Cs₂SiH₂F₄(010) surface [C2/m], slab thickness = 5.9 Å
functional: DFT (r2SCAN)
CBM depth below vacuum: 0.84 eV

AuBiAs [P2₁3], neutral Biᵢ, vs. pure elements, 24 atoms/cell
functional: hybrid DFT (HSE06)
remark: doubtful: it includes the strain energy of another functional's geometry
formation energy E_f: 2.30 eV

YMnSiN, (100) film, about 7 Å thick (on the ordered crystal's own axes), with Ni for the outermost Mn
functional: HISS
magnetic moment per atom: 0.38 μ_B/atom

MgZr3 [R-3m]
functional: PET-MAD-S 1.6 (machine-learned potential)
volume per atom: 23.3 Å³/atom